With PBEsol, we obtain for AgCuCdSnSe4 [I-4, #82] a reflectance at 589 nm of 23.02 %, a refractive index at 589 nm of 2.651, an extinction coefficient at 589 nm of 0.667, a refractive index at 193 nm of 1.784 and an extinction coefficient at 193 nm of 1.937. With r²SCAN, we obtain for Pt2Mg3Ag3 [R-3m, #166] ((2+2) SL) a reflectance at 589 nm of 73.65 %, a refractive index at 589 nm of 1.230, an extinction coefficient at 589 nm of 3.701, a refractive index at 193 nm of 1.036 and an extinction coefficient at 193 nm of 1.424.